Compound & Symmetry & System & Method & Nearest-neighbor Cr-S distance (charge state 0) [Å] & off-centre displacement of the Cr atom at charge 0 [Å] & Nearest-neighbor Cr-S distance (charge state -1) [Å] & off-centre displacement of the Cr atom at charge -1 [Å] & Nearest-neighbor Cr-S distance (charge state -2) [Å] & off-centre displacement of the Cr atom at charge -2 [Å] \\
\hline
3R-molybdenum disulphide & R3m & Cr_Mo defect & HSE06 & 2.32 & 0.00 & 2.31 & 0.12 & 2.32 & 0.13 \\